First-principles data

Calculations on Ba_Hf-V_O in monoclinic hafnia (space group P2₁/c, No. 14) (charge -2, on the O site with 3 Hf at 2.04 to 2.14 Å, atom: Hf with 6 O at 2.10 to 2.32 Å, 2.0 Å from the defect) with HSE06 ΔSCF on r2SCAN geometries (remark: such values missed their lab check, which had only other elements; the frozen core may make Hf's shifts 10 to 20% too large) yield a Hf 4f core-level shift relative to the perfect crystal of -1.24 eV. With PBEsol ΔSCF on r2SCAN geometries, we obtain for a Hf atom (bonded to 5 O at 1.99 to 2.41 Å and 1 Mo at 3.44 Å; 2.0 Å from the defect's centre; 2.6 Å into the monoclinic HfO2(010) from the electrode's outer plane) at an O vacancy (1.7 Å into the monoclinic HfO2(010) from the electrode's outer plane) in a stack of sandwich of m-phase HfO₂(010) between molybdenum (110) slabs (oxygen content raised by 5.6 atoms per nm²) (remark: atoms' shifts narrowly missed their lab check; one small model of the interface; a final state screened by an electron from the metal, up to 1 eV under the poorly screened one; the shift's zero is unsure by a few tenths of an eV; the frozen core made Hf's shifts 21% too large in test molecules) a Hf 4f CLS vs. the average BE 3–5.5 Å from the metal in defect-free m-HfO₂(010) of -0.70 eV, a Hf 4f core-level shift in the initial-state approximation, referenced to the average over sites 3–5.5 Å from the metal in defect-free m-HfO₂(010) of 0.01 eV and a total minus initial-state Hf 4f binding-energy shift, both referenced to the average 3–5.5 Å from the metal in monoclinic HfO₂(010) without the defect of -0.71 eV.